Simulation summary

Task: estimate the r2SCAN meta-GGA result for CaHfO in P3m1 (NM calculation).
Answer: mass per unit volume 7.72 g/cm3, cohesive energy of the solid 5.87 eV/atom and total density of states (TDOS) at EF 0.226 per eV per atom

Task: estimate the r2SCAN meta-GGA result for Rh4O3 in P2/c.
Answer: mass per unit volume 9.55 g/cm3, energy relative to competing phases 95 meV per atom, cohesive energy of the solid 4.87 eV/atom and total density of states (TDOS) at EF 0.50 per eV per atom

Q: What does r2SCAN meta-GGA give for Ba2(AsO4)F in C2/m?
A: The mass per unit volume is 5.38 g/cm3 and the cohesive energy of the solid is 5.21 eV/atom.

Task: estimate the r2SCAN meta-GGA result for ScVN2 in R-3m.
Answer: mass per unit volume 5.14 g/cm3, energy relative to competing phases 53 meV per atom, cohesive energy of the solid 6.28 eV/atom and total density of states (TDOS) at EF 0.21 per eV per atom

Q: What does r2SCAN meta-GGA give for Mo3Co4Si5 in Pmm2?
A: The mass per unit volume is 7.70 g/cm3, the energy relative to competing phases is 199 meV per atom, the cohesive energy of the solid is 5.17 eV/atom and the total density of states (TDOS) at EF is 0.45 per eV per atom.

Q: What does r2SCAN+rVV10 give for WOI2 in R-3?
A: The mass per unit volume is 6.65 g/cm3, the energy relative to competing phases is 105 meV per atom, the cohesive energy of the solid is 4.36 eV/atom and the total density of states (TDOS) at EF is 0.29 per eV per atom.

Q: What does r2SCAN+rVV10 give for Y2NbS5 in P1?
A: The mass per unit volume is 4.52 g/cm3, the energy relative to competing phases is 47 meV per atom, the cohesive energy of the solid is 5.78 eV/atom and the total density of states (TDOS) at EF is 0.06 per eV per atom.

Q: What does r2SCAN+rVV10 give for GeAsSe in Pnna (NM calculation)?
A: The mass per unit volume is 4.88 g/cm3 and the cohesive energy of the solid is 3.48 eV/atom.
Experimentally, GeAsSe (Pnna) has a density of 5.03 g/cm³ (X-ray density, X-ray diffraction).

Task: estimate the r2SCAN+U result for Mn2Au2O5 in C2/m.
Answer: mass per unit volume 7.63 g/cm3 and energy relative to competing phases 93 meV per atom

Q: What does r2SCAN meta-GGA give for Ga2AlB3 in Immm?
A: The mass per unit volume is 3.80 g/cm3, the energy relative to competing phases is 237 meV per atom, the cohesive energy of the solid is 4.44 eV/atom and the total density of states (TDOS) at EF is 0.36 per eV per atom.

Task: estimate the r2SCAN meta-GGA result for Mn3Pd5 in Cmmm.
Answer: mass per unit volume 9.75 g/cm3, energy relative to competing phases 2 meV per atom, cohesive energy of the solid 4.25 eV/atom and total density of states (TDOS) at EF 0.29 per eV per atom

Task: estimate the r2SCAN+U result for MgCd2FeSn2O8 in Pmc21.
Answer: mass per unit volume 6.87 g/cm3 and energy relative to competing phases 64 meV per atom

Task: estimate the r2SCAN meta-GGA result for Nb2MnCoSi2 in Pmc21.
Answer: mass per unit volume 7.14 g/cm3, energy relative to competing phases 25 meV per atom, cohesive energy of the solid 5.65 eV/atom and total density of states (TDOS) at EF 0.53 per eV per atom

Task: estimate the r2SCAN meta-GGA result for La2TiAu4O2 in Cmcm.
Answer: mass per unit volume 10.52 g/cm3, energy relative to competing phases 187 meV per atom, cohesive energy of the solid 5.14 eV/atom and total density of states (TDOS) at EF 0.48 per eV per atom

Q: What does DFT (PBEsol) give for Ca3Lu2CrFe4C10 in Amm2?
A: The mass per unit volume is 6.03 g/cm3, the energy relative to competing phases is 124 meV per atom and the total density of states (TDOS) at EF is 0.47 per eV per atom.

Task: estimate the r2SCAN+U+rVV10 result for V2OCl4 in P-1.
Answer: mass per unit volume 2.75 g/cm3 and energy relative to competing phases 134 meV per atom